Calculated properties

amorphous Ga-Zn oxide (Ga:Zn = 2:1), O atom (bonded to 1 Ga and 2 Zn; 3.45 Å from the defect) at an O vacancy (charge 0; the missing O was bonded to 2 Ga and 1 Zn; nearest metals Ga at 1.5 Å, Ga at 1.7 Å, Zn at 2.6 Å, Zn at 3.2 Å and Ga at 3.6 Å); LAK on r2SCAN geometries (remark: such values missed their lab check; a learned potential made the glass); quadrupole coupling C_Q of ¹⁷O 4.66 MHz
amorphous In-Zn oxide (In:Zn = 2:1), O atom (bonded to 3 In at 2.07 to 2.15 Å), defect-free, quenched sample 3; r2SCAN with semicore states (remark: such values missed their lab check; a learned potential made the glass); quadrupole coupling C_Q of ¹⁷O 4.54 MHz
amorphous In-Ga-Zn oxide (In:Ga:Zn = 4:1:1), O atom (bonded to 2 In and 1 Ga; 3.21 Å from the defect) at an O vacancy (charge 0; the missing O was bonded to 4 In; nearest metals In at 2.0 Å, In at 2.1 Å, In at 2.5 Å, In at 2.7 Å and Ga at 3.4 Å); LAK on r2SCAN geometries (remark: such values missed their lab check; a learned potential made the glass); quadrupole coupling C_Q of ¹⁷O 4.73 MHz
amorphous multicomponent oxide with In, Ga and Zn cations in a mole ratio of 1:4:1, O atom (bonded to 3 Ga; 3.10 Å from the defect) (the lower in coupling of 2 such) at interstitial H (charge -1; as H on metal; nearest metals Ga at 1.7 Å, Ga at 1.8 Å, Ga at 2.6 Å, Zn at 2.7 Å and In at 3.1 Å); HSE06 on r2SCAN geometries (remark: such values missed their lab check; a learned potential made the glass; usually not the lowest form at this charge); quadrupole coupling C_Q of ¹⁷O 5.86 MHz
amorphous multicomponent oxide with In, Ga and Zn cations in a mole ratio of 3:2:1, O atom (bonded to 3 In and 1 Zn at 1.95 to 2.22 Å), defect-free, quenched sample 8; LAK on r2SCAN geometries (remark: such values missed their lab check; a learned potential made the glass); quadrupole coupling C_Q of ¹⁷O 2.06 MHz
amorphous multicomponent oxide with In, Ga and Zn cations in a mole ratio of 2:1:3, O atom (bonded to 1 In and 2 Zn; to 2 In and 2 Zn without the defect; 2.28 Å from the defect) at an O vacancy holding two H (charge +2; as one H on metal and a hydroxyl; the missing O was bonded to 1 Ga and 3 Zn; nearest metals Zn at 1.9 Å, Zn at 2.0 Å, Zn at 2.3 Å, Ga at 3.1 Å and Zn at 3.4 Å); LAK on r2SCAN geometries (remark: such values missed their lab check; a learned potential made the glass); quadrupole coupling C_Q of ¹⁷O 3.39 MHz
amorphous In-Zn oxide (In:Zn = 1:3), O atom (bonded to 3 Zn; 2.91 Å from the defect) at an O vacancy with one H 3.7 Å away (charge -1; as H on metal; the missing O was bonded to 4 Zn; the metals nearest to the vacant site are Zn at 1.3 Å, Zn at 1.7 Å, Zn at 1.7 Å, Zn at 2.8 Å and In at 3.3 Å); r²SCAN (remark: such values missed their lab check; a learned potential made the glass; it may ionize in a larger cell; metals trap two of the electrons, and in HSE06 such forms are almost never as stable as charge +1; includes a lasting rearrangement of the glass); quadrupole coupling C_Q of ¹⁷O -2.75 MHz; field-gradient asymmetry η 0.63
amorphous multicomponent oxide with In, Ga and Zn cations in a mole ratio of 10:1:1, O atom (bonded to 4 In; 3.75 Å from the defect) at an O vacancy holding one H (charge -1; as H on metal; the missing O was bonded to 4 In; nearest metals In at 1.7 Å, In at 1.9 Å, In at 2.6 Å, In at 2.6 Å and In at 4.0 Å); HSE06 on r2SCAN geometries (remark: such values missed their lab check; a learned potential made the glass; it may ionize in a larger cell; metals trap two of the electrons, and in HSE06 such forms are almost never as stable as charge +1); quadrupole coupling C_Q of ¹⁷O -3.39 MHz
amorphous multicomponent oxide with In, Ga and Zn cations in a mole ratio of 2:3:1, O atom (bonded to 1 In, 1 Ga and 1 Zn; 1.94 Å from the defect) at interstitial H (charge +1; as a hydroxyl; nearest metals Ga at 2.5 Å, In at 2.6 Å, In at 2.6 Å, In at 2.8 Å and Zn at 3.2 Å); HSE06 on r2SCAN geometries (remark: such values missed their lab check; a learned potential made the glass; includes a lasting rearrangement of the glass); quadrupole coupling C_Q of ¹⁷O -5.39 MHz
amorphous In-Ga-Zn oxide (In:Ga:Zn = 2:1:1), O atom (bonded to 3 In and 1 Ga; 3.69 Å from the defect) at interstitial H (charge +1; as a hydroxyl; nearest metals Zn at 2.5 Å, In at 2.5 Å, Ga at 2.7 Å, In at 2.7 Å and In at 2.9 Å); HSE06 on r2SCAN geometries (remark: such values missed their lab check; a learned potential made the glass; includes a lasting rearrangement of the glass); quadrupole coupling C_Q of ¹⁷O 2.14 MHz
amorphous InGaO_x (In/Ga = 1/1), O atom (bonded to 2 In and 1 Ga at 1.88 to 2.17 Å), defect-free, quenched sample 8; r2SCAN with semicore states (remark: such values missed their lab check; a learned potential made the glass); quadrupole coupling C_Q of ¹⁷O 5.63 MHz
amorphous GaZnO_x (Ga/Zn = 5/1), O atom (bonded to 2 Ga and 1 Zn; 2.93 Å from the defect) at an O vacancy (charge 0; the missing O was bonded to 3 Ga; nearest metals Ga at 1.5 Å, Ga at 1.5 Å, Ga at 2.4 Å, Ga at 2.9 Å and Ga at 3.3 Å); LAK on r2SCAN geometries (remark: such values missed their lab check; a learned potential made the glass); quadrupole coupling C_Q of ¹⁷O 4.20 MHz